Calculated properties

DFT-PBE gives Lu2TaNbO8 (Immm, orthorhombic) (remark: doubtful: it includes the strain energy of another functional's geometry) an energy of mixing from LuTaO4 and LuNbO4 in the Cmmm structure of -0.447 meV/atom.